1. reduced-density amorphous InGaZnO4 (ρ = 5.24 g cm⁻³), O atom (bonded to 1 In, 1 Ga and 1 Zn at 1.83 to 2.05 Å) (the lower in coupling of 2 such), quenched, defect-free, sample ID 7: HSE06 on r2SCAN geometries (remark: such values missed their lab check; a learned potential made the glass) ¹⁷O quadrupolar coupling constant C_Q -5.62 MHz
2. amorphous In-Ga-Zn-O (In:Ga:Zn = 2:1:1), O atom (bonded to 2 In and 1 Ga at 1.89 to 2.19 Å), quenched, defect-free, sample ID 4: r2SCAN with semicore states (remark: such values missed their lab check; a learned potential made the glass; the sign means little, as η is near 1) ¹⁷O quadrupolar coupling constant C_Q 4.98 MHz
3. glassy Ga2O3, O atom (bonded to 3 Ga; 3.93 Å from the defect) at an O vacancy (charge 0; the missing O was bonded to 3 Ga; nearest metals Ga at 1.4 Å, Ga at 1.6 Å, Ga at 2.1 Å, Ga at 3.0 Å and Ga at 3.4 Å): r2SCAN (remark: such values missed their lab check; a learned potential made the glass) ¹⁷O quadrupolar coupling constant C_Q 4.19 MHz, EFG asymmetry parameter η 0.84
4. amorphous In-Ga-Zn oxide (In:Ga:Zn = 4:1:1), O atom (bonded to 1 In, 1 Ga and 2 Zn; 2.64 Å from the defect) at an O vacancy holding one H (charge +1; as H on metal; the missing O was bonded to 3 In and 1 Ga; nearest metals In at 2.1 Å, Ga at 2.2 Å, In at 2.3 Å, In at 2.7 Å and Zn at 3.0 Å): HSE06 on r2SCAN geometries (remark: such values missed their lab check; a learned potential made the glass) ¹⁷O quadrupolar coupling constant C_Q 2.68 MHz